Computed values

According to HSE06+SOC, holes in monoclinic ordered Mg₀.₈Zn₀.₂O (C2/m) has an absolute Seebeck coefficient S(T = 900 K) at doping level N = 1e+18 cm⁻³ of 839 uV/K, an absolute Seebeck coefficient S(T = 900 K) at doping level N = 1e+19 cm⁻³ of 641 uV/K, an absolute Seebeck coefficient S(T = 900 K) at doping level N = 1e+20 cm⁻³ of 443 uV/K and an absolute Seebeck coefficient S(T = 900 K) at doping level N = 1e+21 cm⁻³ of 248 uV/K.
At the HSE06+SOC level, electrons in monoclinic Y₂GeO₅ (P2₁/c) shows an absolute Seebeck coefficient S(T = 900 K) at doping level N = 1e+18 cm⁻³ of -544 uV/K, an absolute Seebeck coefficient S(T = 900 K) at doping level N = 1e+19 cm⁻³ of -347 uV/K and an absolute Seebeck coefficient S(T = 900 K) at doping level N = 1e+20 cm⁻³ of -164 uV/K.